DFT results

hybrid DFT (HSE06) predicts that Pb2HfTiO6 [R3] has an E_f of -2.5 eV/atom.
DFT (PBEsol) predicts that tetragonal W2Mo5Tc4RuAl2 [P4/mmm] has a shear modulus of 127 GPa and an E-modulus of 329 GPa.